| formula | system | functional | remark | electronic energy ΔE of the product complex referenced to the free reactants [kJ mol⁻¹] |
|---|---|---|---|---|
| the aqueous cleavage of the Si-Ge bond of Si(OH)3-GeH3 (a cluster model of SiGe) by acid hydrolysis with H3O⁺ | 3 further explicit waters, etchant at 1 mol/L, associative path | ωB97M-V/SMD//B3LYP-D4 | this method missed its lab check; probably too high, as the hydronium must stay beside the bond | -120.3 |
| aqueous cleavage of the Si-O bond of Si(OH)2-O in the ring Si(OH)2O(SiH2O)3 (a cluster model of SiO2) by two HF | 3 further explicit waters, etchant at 1 mol/L, its parts already together, associative path | ωB97M-V/SMD//B3LYP-D4 | this method missed its lab check | -50.0 |